Computed values

At the r²SCAN level, KTl₂YF₆ in #225 shows a density ρ of 5.41 g/cc and a cohesive energy of the solid of 4.51 eV atom⁻¹.
At the r²SCAN level, FeCoAs in #189 shows a ΔH_f of -0.03 eV atom⁻¹.
According to PBE, LaVN₃ in #221 has a magnetic moment of 0.00 μ_B/atom.
According to r²SCAN+U, Suzuki-type Li₆FeCl₈ has a magnetic moment of 0.00 μ_B/atom.